First-principles data

When an ordered monolayer of the amine C8H19N (R-NH2 → RNH2*, R = octyl) on Cu(111) (clean surface) (5.21 × 10¹⁴ molecules/cm², 2 per cell) is calculated with BEEF-vdW on rev-vdW-DF2 geometries (remark: not checked against measurements), the substrate work function before coating is 4.99 eV.